Computed values

In3AlP2As2 in Cm, (100) biaxial strain, ε = +1.5% by PBEsol → cell volume per atom 25.8 Å³/atom
TaNb3C2N2 in I4/mmm, -1.5% biaxial strain in the (001) plane, other dimensions held by r²SCAN → average distance from each atom to its closest neighbor 2.186 Å, shortest Nb–X distance (X in the first shell) 2.186 Å, longest center-to-vertex distance in the Nb coordination polyhedron 2.249 Å
CaZnSeTe in P3m1 by PBEsol → cell volume per atom 31.5 Å³/atom
CdZnS2 in P-4m2, at 3 GPa by PBE+D3 → calculated direct gap Eg,dir 1.520 eV